* CrIr$_{5}$ in Cmmm, ↑↑↓ spin order: MS-PBEl net magnetic moment 0.09 μB per atom
* C$_{10}$H$_{10}$FeN$_{4}$O$_{10}$ in P$\bar{1}$, under 3 GPa pressure: B3LYP net magnetic moment 0.11 μB per atom
* MnIrO4 in P2/m, +2% biaxial strain in the (100) plane: HSE (remark: doubtful) net magnetic moment 0.33 μB per atom
* WNiCoCu in F-43m: DFT-LDA (remark: doubtful) net magnetic moment 0.00 μB per atom
* ferberite (FeWO4) in P2/c, +1.5% biaxial strain in the (001) plane: optB88-vdW net magnetic moment 0.67 μB per atom
* Pd$_{6}$NiBi in P4/mmm, -1% uniaxial strain parallel to [001]: HSE net magnetic moment 0.28 μB per atom
* MnNi$_{5}$ in P$\bar{6}$2m, under biaxial strain of -2.25% in the (0001) plane, other dimensions fixed: r²SCAN net magnetic moment 1.13 μB per atom
* Mn2CoPt2Pd3 in Amm2: r²SCAN net magnetic moment 1.45 μB per atom
* CoNb$_{2}$O$_{6}$ in P4$_{2}$/mnm: HSE net magnetic moment 0.33 μB per atom
* Li$_{4}$Co$_{7}$O$_{16}$ in P2$_{1}$: CAM-B3LYP net magnetic moment 0.41 μB per atom
* Mn4SnC2As in P-6m2, on the lattice of Mn4GeC2As: HSE net magnetic moment 1.71 μB per atom
* MnAs$_{2}$O$_{6}$ in P$\bar{3}$1m, ↑↑↓ spin order: WC net magnetic moment 0.19 μB per atom
* RbNaIrF$_{6}$ in P312: DFT-LDA net magnetic moment 0.11 μB per atom
* Mo$_{5}$CrN$_{6}$ in C2/m: DFT-LDA net magnetic moment 0.26 μB per atom
* FeCo$_{2}$Al$_{4}$ in I4/mmm: PBEsol+SOC net magnetic moment 0.03 μB per atom
* IrNi$_{2}$Cu$_{2}$ in Imm2: GGA-PBEsol net magnetic moment 0.11 μB per atom
* Ta5Fe in P4/mmm: WC net magnetic moment 0.07 μB per atom
* Li$_{2}$PbMnCl$_{6}$ in P$\bar{1}$, spiral order, spins rotating in 120° steps: PBEsol+U net magnetic moment 0.00 μB per atom
* NbW$_{2}$Mo$_{3}$Co$_{7}$ in R3m, -1.2% biaxial strain parallel to (0001): r²SCAN net magnetic moment 0.77 μB per atom
* Mg$_{4}$Ce$_{2}$PtCu in Amm2: AM05 net magnetic moment 0.20 μB per atom
* NiWO4 in P2/c, spins up-up-down-down: PBEsol+U net magnetic moment 0.00 μB per atom
* CsInVCl6 in P312, spins up-up-down-down: GGA-PBEsol net magnetic moment 0.00 μB per atom
* NdIrAs in I4$_{1}$md, fixed NdIrP cell: GGA-PBEsol net magnetic moment 1.07 μB per atom
* Ag2NiGeSe4 in I-4, spins alternating (001) planes: GGA-PBEsol net magnetic moment 0.00 μB per atom